First-principles data

amorphous SiO2 with 4.1 OH per nm², HfCl4 adsorbed on a full inhibitor layer of benzoic acid (bound by PhCOOH + OH* → C7H5O2* + H2O; 3.4 per nm²), 1.45 nm² cell
functional: transition-state theory on HSE06-D3(BJ)//r²SCAN+rVV10
remark: not checked against measurements; one patch of a glass that a learned potential made; the slab has a lower form; with estimated vibrations
Arrhenius activation energy E_a,des for desorption of the intact molecule, T = 250 °C: 1.06 eV
common logarithm of k_des in s⁻¹ for the molecularly adsorbed species leaving intact at 150 °C: 5.3
common logarithm of k_des in s⁻¹ for the molecularly adsorbed species leaving intact at 250 °C: 7.8
common logarithm of k_des in s⁻¹ for the molecularly adsorbed species leaving intact at 350 °C: 9.4

amorphous Ta2O5 surface of 4.7 OH/nm² carrying the O-MoO2Br* product of the MoO2Br2 step O-H* + MoO2Br2 → O-MoO2Br* + HBr, H2 adsorbed, slab cell with a surface area of 1.27 nm²
functional: optB88-vdW//r²SCAN+rVV10
remark: not checked against measurements; one patch of a glass that a learned potential made; the precursor's own reaction is doubtful; the reference surface relaxed to a lower form; the slab has a lower form
molecular adsorption energy (negative if bound): -0.14 eV

amorphous HfO2 surface bearing 6.7 OH groups per nm², reaction O-H* + Mo(NtBu)2(NMe2)2 → O-Mo(NtBu)2(NMe2)* + HNMe2 (Mo(NtBu)2(NMe2)2 = bis(tert-butylimido)bis(dimethylamido)molybdenum), slab cell with a surface area of 2.39 nm²
functional: r²SCAN+rVV10
remark: one patch of a glass that a learned potential made
QTAIM charge of the reacting O atom at the transition state: -1.33 e
QTAIM charge of the reacting H atom at the transition state: 0.59 e
QTAIM charge of the reacting Mo atom at the transition state: 2.29 e
QTAIM charge of the reacting N atom at the transition state: -1.18 e

clean Ru(0001), reaction RuCp2 → C10H9Ru* + H* (by C-H scission; RuCp2 = bis(cyclopentadienyl)ruthenium) at a full inhibitor layer of bis(dimethylamino)dimethylsilane (bound by SiMe2(NMe2)2 → SiC6H17N2* + ½ H2; 1.9 per nm²), less one molecule per cell,, lateral cell area 1.57 nm², under 10 Pa of gas
functional: transition-state theory on rev-vdW-DF2//r²SCAN+rVV10
remark: not checked against measurements; from a constrained structure, not a true saddle; the top may be a constrained point on the way into the layer; with estimated vibrations
Arrhenius activation energy E_a with the adsorbed state as initial state, T = 250 °C: 0.30 eV
log10 of the rate constant from the adsorbed state in s⁻¹ at 250 °C: 9.5
log10 of the rate constant of the reverse reaction in s⁻¹ at 250 °C: 3.0

bare Cu(111) against SiOCH (modelled by methylated amorphous SiO2 with 2.8 Si-CH3 and 1.4 OH per nm²), initial uptake of bis(N,N'-diisopropylacetamidinato)manganese with no inhibitor, gas-phase precursor at a pressure of 10 Pa
functional: transition-state theory on rev-vdW-DF2//r²SCAN+rVV10 (no better than guessing on published processes)
remark: this method missed its lab check on sticking probabilities; first steps on ideal surfaces, not a film's selectivity; one patch of a glass that a learned potential made; the limits are for a further step that takes 1 s or no time; the slab may have a lower form; this approach missed its lab check on selectivity; uptake on Cu(111) may be too high; uptake on SiOCH may be too high
log10 uptake-rate ratio, Cu(111) over SiOCH, at 350 °C (lower bound): -1.6
upper limit of the log10 uptake-rate ratio Cu(111)/SiOCH at 350 °C: 0.0

clean W(110), reaction MoO2Cl2 → MoOCl2* + O* at a full inhibitor layer of ethanol (bound by EtOH → C2H5O* + ½ H2; 6.7 per nm²), less one molecule per cell,, slab cell with a surface area of 1.48 nm²
functional: rev-vdW-DF2//r²SCAN+rVV10
remark: not checked against measurements; other bonds change too; the reference layer relaxed to a lower form
reaction energy before product desorption, relative to the separated reactants: -3.45 eV

a-Si3N4 with 4.3 NH2/nm² and 4.3 NH/nm², reaction N-H* + Hf(NMe2)4 → N-Hf(NMe2)3* + HNMe2 (Hf(NMe2)4 = tetrakis(dimethylamido)hafnium) at a full inhibitor layer of (3-aminopropyl)triethoxysilane (bound by APTES → SiC9H22NO3* + H*; 1.7 per nm²), less one molecule per cell,, lateral cell area 1.16 nm², under 10 Pa of gas
functional: transition-state theory on ωB97M-V//r²SCAN+rVV10
remark: not checked against measurements; its edge-sharing tetrahedra may be unusually reactive; one patch of a glass that a learned potential made; the slab has a lower form; with estimated vibrations
log10 of the net rate per site in s⁻¹ at 150 °C, ignoring competing reactions: 1.9
log10 of the net rate per site in s⁻¹ at 250 °C, ignoring competing reactions: 0.0
log10 of the net rate per site in s⁻¹ at 350 °C, ignoring competing reactions: -1.3

TiN(100) (clean surface), Mo(CO)6 adsorbed on a full inhibitor layer of hexanethiol (bound by HexSH → C6H13S* + ½ H2; 5.6 per nm²), slab cell with a surface area of 1.78 nm²
functional: r²SCAN+rVV10
remark: its electronic state is in doubt
nearest-neighbor distance from the molecule's O to inhibitor H: 2.53 angstrom
precursor Mo height relative to the top of the undisturbed layer (highest heavy atom): 4.0 angstrom
net QTAIM (Bader) charge of the adsorbed species: -0.02 e

clean Cu(111), reaction [C7H5O2]* + HfCl4 → Cl* + [C7H5O2]HfCl3* at a full inhibitor layer of benzoic acid (bound by PhCOOH → C7H5O2* + ½ H2; 5.4 per nm²), less one molecule per cell,, slab cell with a surface area of 1.48 nm²
functional: r²SCAN+rVV10
remark: not checked against measurements; the top may be a constrained point on the way into the layer
transition-state energy referenced to the reactants at infinite separation: 0.64 eV

clean Mo(110), reaction Mo(CO)6 → Mo(CO)6* (between the inhibitors) at a full inhibitor layer of pyridine (bound by pyridine → C5H4N* + ½ H2; 4.6 per nm²), less one molecule per cell,, lateral cell area 1.54 nm², under 10 Pa of gas
functional: transition-state theory on rev-vdW-DF2//r²SCAN+rVV10
remark: not checked against measurements; from a constrained structure, not a true saddle; other bonds change too; the top may be a constrained point on the way into the layer; with estimated vibrations
log10 of the net rate per site in s⁻¹ at 150 °C, ignoring competing reactions: -1.0
log10 of the net rate per site in s⁻¹ at 250 °C, ignoring competing reactions: -1.4

amorphous Al2O3 surface bearing 7.2 OH groups per nm², reaction O-H* + InCp → O-In* + CpH (InCp = (cyclopentadienyl)indium) at a full inhibitor layer of aniline (bound by aniline + OH* → C6H6N* + H2O; 4.5 per nm²), less one molecule per cell,, slab cell with a surface area of 1.11 nm²
functional: r²SCAN+rVV10
remark: one patch of a glass that a learned potential made; the slab has a lower form
reacting H···C separation at the transition state: 1.47 angstrom
reacting In···O separation at the transition state: 3.20 angstrom
reacting O···H separation at the transition state: 1.18 angstrom
reacting In-C distance at the transition state, shortest of 5: 2.75 angstrom
d(In–C)_TS, longest of 5 reacting pairs: 3.01 angstrom

amorphous MoO3 with an OH density of 4.1 nm⁻², as a model of native Mo oxide, reaction MoCl5 → MoCl4* + Cl* at a full inhibitor layer of bis(dimethylamino)dimethylsilane (bound by SiMe2(NMe2)2 + H* → SiC4H12N* + C2H7N; 2.0 per nm²), less one molecule per cell,, slab cell with a surface area of 1.46 nm²
functional: r²SCAN+rVV10
remark: not checked against measurements; a surface atom is drawn up, over an unknown barrier; one patch of a glass that a learned potential made; the reference layer relaxed to a lower form
reaction energy before product desorption, relative to the separated reactants: -1.19 eV

amorphous WO3 with 4.1 OH per nm² (a model of tungsten's native oxide), carrying the product of Mo(PhEt)2 → Mo(PhEt)* + PhEt, reaction Mo(PhEt)* + H2 → MoH(PhEt)* + H* (with that H on an atom that held the fragment), slab cell with a surface area of 1.46 nm²
functional: optB88-vdW//r²SCAN+rVV10
remark: not checked against measurements; one patch of a glass that a learned potential made; the path runs on past a lower product; the precursor's own reaction is doubtful
reaction energy before product desorption, relative to the separated reactants: 0.12 eV